First-principles data

YScTi2O6 [P-3m1] / PBEsol / E_f: -3.37 eV per atom
LaInN2 [P4/mmm] / MACE-MPA-0 (machine-learned potential) / E_f: -0.43 eV per atom
CsYCdN2 [P-4m2] / TPSS (remark: doubtful: it includes the strain energy of another functional's geometry) / E_f: -0.34 eV per atom
Zr2GeSi3 [C2] / PBE (remark: doubtful: it includes the strain energy of another functional's geometry) / E_f: -0.54 eV per atom
AgIn2 [C2/m] / PBE (remark: doubtful: it includes the strain energy of another functional's geometry) / E_f: 0.04 eV per atom
aluminum antimonide (AlSb) [F-43m] / PBE+D3(BJ) / E_f: -0.11 eV per atom [measured: formation enthalpy -50.4 kJ/mol (298 K)]
YAlO3 [R3m] / SevenNet-0 (machine-learned potential) / E_f: -3.23 eV per atom [measured: YAlO3 (perovskite, Pnma): formation enthalpy -1813.4 kJ/mol (298 K)]
CrI3, sheet / PBEsol / E_f: -0.62 eV per atom
SnSi2Ge3 [I-4m2] / PBE / E_f: 0.08 eV per atom
NaAuCl2 [Amm2] / revPBE (remark: doubtful: it relaxed to a cell whose proportions differ from the given one's by over 8%) / E_f: -0.92 eV per atom
Sn2GeTe4Se2, two-dimensional crystal / MACE-MPA-0 (machine-learned potential) / E_f: -0.13 eV per atom
Ta2Nb3P5 [P-6m2] / optB86b-vdW (remark: doubtful: it includes the strain energy of another functional's geometry) / E_f: -1.01 eV per atom